Calculated properties

hybrid DFT (HSE06) gives a Cu–Mg defect pair (CuZn–MgZn) in zinc monoxide (charge 0, spin 1/2, about C1 symmetry, nucleus: O with 1 Mg at 1.95 Å, 1 Cu at 1.97 Å and 2 Zn at 1.97 to 1.98 Å, 1.97 Å from the atom with the most spin) a ¹⁷O A-tensor eigenvalue of smallest magnitude of -4.09 MHz, a principal component of A(¹⁷O) with the second-largest magnitude of -4.66 MHz, a principal component of A(¹⁷O) with the largest absolute value of -27.0 MHz and a core contribution to the ¹⁷O Fermi contact term of 5.57 MHz.